ionizing collision of an electron with a free WHCl4 molecule producing WCl4 + H⁺ + 2e; PBE0-D3(BJ)//ωB97X-D3(BJ) (remark: not checked against measurements); E_th (thermochemical, 0 K): 15.47 eV